Crystal, Space group, System, Method, Result
zinc-blende BeS, -, +2% biaxial strain in the (110) plane, r2SCAN, lowest optical phonon frequency at Γ (imaginary shown as negative) 522.6 cm^-1
At3 Ca5 P3 Sr1, Cm, at 1.5 GPa, r2SCAN, lowest optical phonon frequency at Γ (imaginary shown as negative) 54.34 cm^-1; one-third of the trace of the high-frequency dielectric tensor 5.807; mean long-wavelength refractive index 2.410
Mg2ZnCdSe4, I-4, -, PBEsol, lowest optical phonon frequency at Γ (imaginary shown as negative) 58.23 cm^-1; one-third of the trace of the high-frequency dielectric tensor 5.922; mean long-wavelength refractive index 2.433; refractive index difference ne − no 0.012
Al2 In1 P2 Sb1, Cm, -1.2% uniaxial strain along [100], r2SCAN, lowest optical phonon frequency at Γ (imaginary shown as negative) 70.93 cm^-1; average κL at 300 K 22.43 W/(m·K); directionally averaged lattice thermal conductivity at 300 K without isotope scattering 22.59 W/(m·K)
Al2 As3 In3 Sb2, R3m, "+3% biaxial strain in the (10-10) plane, other dimensions held", r2SCAN, lowest optical phonon frequency at Γ (imaginary shown as negative) 31.87 cm^-1
Ag1 O6 Y3, P2/m, on the lattice of La3AgO6, r2SCAN, lowest optical phonon frequency at Γ (imaginary shown as negative) -130.0 cm^-1
F4 La1 Lu3 Se4, Imm2, on the lattice of LaLu3S4F4, PBEsol, lowest optical phonon frequency at Γ (imaginary shown as negative) 79.97 cm^-1; one-third of the trace of the high-frequency dielectric tensor 7.065; mean long-wavelength refractive index 2.658
As5 B2 Ga2 In1, R3m, -, r2SCAN, lowest optical phonon frequency at Γ (imaginary shown as negative) 41.19 cm^-1
Ga1 Mg2 Pt1 Sr1, I4mm, -, PET-OMAD-S (machine-learned potential), lowest optical phonon frequency at Γ (imaginary shown as negative) 79.61 cm^-1
PbCd3S4, Cm, +3% biaxial strain in the (100) plane, HSE06, lowest optical phonon frequency at Γ (imaginary shown as negative) 24.95 cm^-1
Pb4SeTe3, Cmmm, -, r2SCAN, lowest optical phonon frequency at Γ (imaginary shown as negative) -29.20 cm^-1
Cu2CdSiS2Te2, C2, +1% uniaxial strain along [001], PET-OMat-S (machine-learned potential), lowest optical phonon frequency at Γ (imaginary shown as negative) 49.12 cm^-1
Cd1 Mg1 O3 Zn1, P3m1, -, PBEsol, "lowest optical phonon frequency at Γ (imaginary shown as negative) 46.60 cm^-1; average κL at 300 K 15.44 W/(m·K); κL (⊥ c, 300 K) 19.24 W/(m·K); c-axis lattice thermal conductivity at 300 K 7.844 W/(m·K); directionally averaged lattice thermal conductivity at 300 K without isotope scattering 16.38 W/(m·K)"
Ba3 O4 Pt1, I4/mmm, -1% biaxial strain in the (001) plane, PET-OMat-S+D3(BJ) (machine-learned potential), lowest optical phonon frequency at Γ (imaginary shown as negative) 29.83 cm^-1
B2 Ga1 Sb3, P3m1, -, PBEsol, lowest optical phonon frequency at Γ (imaginary shown as negative) 48.60 cm^-1
ZrP2O6F2, P-3m1, +2% biaxial strain in the (0001) plane, rVV10, lowest optical phonon frequency at Γ (imaginary shown as negative) 54.06 cm^-1
In2Al2PAs3, P-4m2, +2% biaxial strain in the (110) plane, r2SCAN, lowest optical phonon frequency at Γ (imaginary shown as negative) 59.16 cm^-1
Cd2Ge2AsP3, C2, -2% uniaxial strain along [100], HSE06, lowest optical phonon frequency at Γ (imaginary shown as negative) 60.27 cm^-1
Al2 Cd1 Zn2, I4/mmm, -, PET-MAD-S 1.6 (machine-learned potential), lowest optical phonon frequency at Γ (imaginary shown as negative) 40.66 cm^-1
Mo3 V1, P4/mmm, -, HSE12, lowest optical phonon frequency at Γ (imaginary shown as negative) 186.9 cm^-1
omega-Nb, P6/mmm, -, HSE03, lowest optical phonon frequency at Γ (imaginary shown as negative) -164.3 cm^-1
CaPdO3, R-3, -, PBEsol, "lowest optical phonon frequency at Γ (imaginary shown as negative) 197.6 cm^-1; one-third of the trace of the high-frequency dielectric tensor 6.775; average κL at 300 K 8.886 W/(m·K); κL (⊥ c, 300 K) 9.913 W/(m·K); c-axis lattice thermal conductivity at 300 K 6.833 W/(m·K); directionally averaged lattice thermal conductivity at 300 K without isotope scattering 8.960 W/(m·K)"
I4 K3 Rb1, Cmmm, -, r2SCAN, lowest optical phonon frequency at Γ (imaginary shown as negative) 28.89 cm^-1; one-third of the trace of the high-frequency dielectric tensor 2.705; mean long-wavelength refractive index 1.645
α-CdP2, -, -, r2SCAN, lowest optical phonon frequency at Γ (imaginary shown as negative) 57.28 cm^-1
F6 Rb1 Sb1, Fm-3m, -, PBEsol, lowest optical phonon frequency at Γ (imaginary shown as negative) -29.44 cm^-1
Mg1 Na2 Se4 Si1, I-42m, on the lattice of Na2CdSiSe4, PBEsol, lowest optical phonon frequency at Γ (imaginary shown as negative) 62.18 cm^-1; one-third of the trace of the high-frequency dielectric tensor 5.748; mean long-wavelength refractive index 2.397; refractive index difference ne − no 0.154
Hf1 S7 Se1 Sn3, P3m1, -, rVV10, lowest optical phonon frequency at Γ (imaginary shown as negative) 17.42 cm^-1
FePt2Sb, I4/mmm, on the lattice of FeRh2Sb, PBEsol, lowest optical phonon frequency at Γ (imaginary shown as negative) 67.14 cm^-1
In2 Pd1 Pt1, Fm-3m, on the lattice of PdNiIn2, r2SCAN, lowest optical phonon frequency at Γ (imaginary shown as negative) 106.4 cm^-1
CuAu-type NbIr, -, -1.6% biaxial strain in the (110) plane, HSE06, lowest optical phonon frequency at Γ (imaginary shown as negative) 152.1 cm^-1
Cd1 Pb3 S5 Sn1, R3m, -1% uniaxial strain along [0001], HSE06, lowest optical phonon frequency at Γ (imaginary shown as negative) 23.76 cm^-1
Mg2 N1 Sc6, Fm-3m, -, MACE-MPA-0 (machine-learned potential), lowest optical phonon frequency at Γ (imaginary shown as negative) 45.28 cm^-1